Calculated properties

Compound & Case & Method & Remark & Absolute IR intensity A per cell (E ∥ surface, both directions summed) [km/mol] \\
\hline
α-cristobalite SiO$_{2}$(101) slab bearing 4.9 single silanols (≡Si-OH) per square nanometer of surface & band of the bend of OH bonded to Si (mixed with the motion of the slab's own bonds; Si-O stretch of OH bonded to Si; the lower in wavenumber of 2 such; 2 modes per cell) at the reacting site after the step O-H* + HfCl4 → O-HfCl3* + HCl, supercell cross-section 1.6 nm² & PBEsol & not checked against measurements; the product may have lower forms; less sure, as it couples to atoms that were held; rough, from few k-points & 390 \\